DFT results

compound; space group; functional; mean distance from Cs to its 8 nearest neighbours [Å]; mean distance from K to its 8 nearest neighbours [Å]
CsK2Au3C6; C2/m; r2SCAN meta-GGA; 3.305; 3.180